Calculated properties

DFT (PBEsol) predicts that KNa2Au3P2 in R-3m has a lowest zone-center optical phonon frequency (negative if imaginary) of 34.96 cm^-1.

DFT (PBEsol) gives AgCu2Mo in P4/mmm a lowest zone-center optical phonon frequency (negative if imaginary) of 94.43 cm^-1, a ρph(300 K) in the ab plane of 9.503 μΩ·cm, a c-axis ρe-ph at 300 K of 21.69 μΩ·cm, an electron-phonon mass enhancement parameter λ of 0.376 and a mean free path of electrons at 300 K of 9.629 nm.